First-principles data

one Rh atom on free-standing monolayer 1H-NbS2 with one S vacancy in the upper face; rev-vdW-DF2 (remark: not checked against measurements; a trap on the path costs more to leave; from below, a trap on the path costs more to leave); through-sheet diffusion barrier from above, starting at the landing site: 1.41 eV; penetration barrier from below, relative to the landing site: 1.33 eV